crystal & space group & case & theory & remark & result \\
\hline
tetragonal KBaAgVSe4 & I-4 & - & MGGAC & - & calculated electronic band gap 0.0 eV \\
tetragonal AgAuCdGeTe4 & I-4 & - & r2SCAN & without LO-TO splitting & highest optical phonon frequency at Γ 206 cm⁻¹ \\
tetragonal SrMgZn3 & I-4m2 & - & PBEsol & - & enthalpy of formation -0.2 eV/atom \\
orthorhombic Co2RhNi3Mg6 & Immm & - & PET-MAD-S 1.6 (machine-learned potential) & without LO-TO splitting & highest optical phonon frequency at Γ 344 cm⁻¹ \\
full-Heusler ScNi2In & - & - & RPA@r2SCAN & - & enthalpy of formation -0.5 eV/atom \\
tetragonal HfTa3Ga4Sb4 & I4mm & - & HSE06 & - & mean atomic volume 19 A^3/atom \\
tetragonal KMg4Sb3 & P4/mmm & under an applied pressure of 2 GPa & PBEsol & without LO-TO splitting & highest optical phonon frequency at Γ 285 cm⁻¹ \\
BaPdSiGe2 & I4mm & +3% biaxial strain in the (100) plane, other dimensions held & r2SCAN & - & electronic DOS in a window of about ±0.2 eV centered on the Fermi energy 0.400 states/eV per atom; energy relative to the unstrained structure 19.33 meV/atom; mean in-plane stress σ∥ (positive = tensile) 4.492 GPa \\
orthorhombic TiCoCuAl & Pmm2 & - & HSE12 & - & calculated electronic band gap 0.0 eV \\
tetragonal BaMg4GeSi2 & P4/mmm & - & WC & - & electronic DOS in a window of about ±0.2 eV centered on the Fermi energy 0.187 states/eV per atom \\
MgCd3S3Te & Pmn21 & - & r2SCAN+D4 & doubtful & hole eff. mass (directional harmonic avg.) 0.530 m_0 \\
tetragonal ZrAuGe2 & P4/nmm & - & r2SCAN+D3(BJ)+SOC & - & mean atomic volume 18 A^3/atom \\